Simulation summary

- La4Ni3O8 in I4/mmm: r²SCAN+U magnetic moment per atom 0.0 μB per atom
- Ti6O9(BO3)N in P-6: r2SCAN magnetic moment per atom 0.0 μB per atom
- ScSbSe₃ in R3m, #160: vdW-DF-cx magnetic moment per atom 0.0 μB per atom
- Pb3BiNiNb3O13 in P1: r2SCAN magnetic moment per atom 0.0 μB per atom
- HfZr in P6̄m2, #187: r2SCAN magnetic moment per atom 0.0 μB per atom
- NaAsSeS in Cc: r²SCAN+rVV10 magnetic moment per atom 0.0 μB per atom
- VWRu₄CuGe in P4/mmm, #123: r2SCAN magnetic moment per atom 0.0 μB per atom
- In₃AsTe₃ in Cm, #8: r²SCAN+rVV10 magnetic moment per atom 0.0 μB per atom
- Ni₆CrO₈ in Fm3̄m, #225: r²SCAN+U (remark: the magnetic order is undecided) magnetic moment per atom 0.1 μB per atom
- ScZr3C3O in P4/mmm: r2SCAN magnetic moment per atom 0.0 μB per atom
- GdB3O6 in Ibam: r2SCAN (remark: the magnetic order is undecided) magnetic moment per atom 0.0 μB per atom
- SrInSn₄ in Cmmm, #65: PBEsol magnetic moment per atom 0.0 μB per atom
- NiS (nickel monosulfide) in P2₁3, #198: r2SCAN (remark: the magnetic order is undecided) magnetic moment per atom 0.3 μB per atom
- bixbyite scandia: r2SCAN magnetic moment per atom 0.0 μB per atom
- V₅NiSi₂ in P4̄m2, #115: r2SCAN magnetic moment per atom 0.1 μB per atom
- YBiTe in P4/nmm, #129: r²SCAN+rVV10 magnetic moment per atom 0.0 μB per atom
- Ca₂CdBi₂ in Pm, #6: r2SCAN magnetic moment per atom 0.0 μB per atom
- Y2Sc4Si6O21 in C2/m: r2SCAN magnetic moment per atom 0.0 μB per atom
- Bi₂Ta₃Nb₃S₁₂ in P6̄2m, #189: HSE06 magnetic moment per atom 0.0 μB per atom
- CaGaO(BO3) in Ccc2: r2SCAN magnetic moment per atom 0.0 μB per atom
- Li₄ScTi₃O₈ in P4̄m2, #115: r2SCAN (remark: the magnetic order is undecided) magnetic moment per atom 0.0 μB per atom
- SrSnSe₂ in R3̄m, #166: r²SCAN+rVV10 magnetic moment per atom 0.0 μB per atom
- Ra₂PdV₂O₈ in C2/m, #12: r2SCAN magnetic moment per atom 0.0 μB per atom
- K2NaInBi2 in Ibam: r²SCAN+rVV10 magnetic moment per atom 0.0 μB per atom